Simulation summary

compound, method, interfacial spacing d [angstrom]
Rh(001) on Bi2O3(010), r2SCAN+rVV10, 1.45
Ta(110) on rutile-type TiO2(110), r2SCAN+rVV10, 1.32
Pt3Sn(111) on GaN(10−10), r2SCAN+rVV10, 2.19
Pd(111) on YAlO3(100) (orthorhombic perovskite structure), r2SCAN+rVV10, 1.95
CuAu(101) on LiF(001), r2SCAN+rVV10, 2.94
V(110) on polar orthorhombic hafnia-type ZrO2(110), r2SCAN+rVV10, 1.21
Pt(001) on SnO2(101), r2SCAN+rVV10, 1.60
Au(001) on AlF3(01−12) (rhombohedral trifluoride structure), r2SCAN+rVV10, 2.00
Au(111) on diamond-type C(111), r2SCAN+rVV10, 2.37
Zn(0001) on HfSiO4(100), r2SCAN+rVV10, 2.45
Cr(110) on YPO4(100), r2SCAN+rVV10, 1.78
TiAl(101) on MoN(10−11), r2SCAN+rVV10, 1.86
CuPd(110) on Ta2O5(100), r2SCAN+rVV10, 2.03
Ni(001) on Sr-terminated SrHfO3(010), r2SCAN+rVV10, 2.28
Cd(0001) on YTaO4(−111) (M′-fergusonite structure), r2SCAN+rVV10, 2.54
Ni(111) on ZnF2(110), r2SCAN+rVV10, 1.91